LAK on r2SCAN geometries run on amorphous oxide with a metal composition of In:Ga:Zn = 1:3:2, Zn atom (bonded to 4 O; to 5 O without the defect; 2.27 Å from the defect) at an O vacancy holding one H (charge +1; as H on metal; the missing O was bonded to 2 Ga and 2 Zn; nearest metals Zn at 1.7 Å, Ga at 1.9 Å, Ga at 2.3 Å, Zn at 2.4 Å and Ga at 3.4 Å) (remark: such values missed their lab check; a learned potential made the glass) finished: quadrupole coupling C_Q of ⁶⁷Zn = -16.0 MHz